DFT results

| Formula | Symmetry | Functional | Remark | Mixing enthalpy with respect to R-3m La2Ru3Ni and R-3m La2Ir3Ni [meV/atom] |
|---|---|---|---|---|
| La2IrRu2Ni | C2/m | LAK | doubtful: it includes the strain energy of another functional's geometry | -8.625 |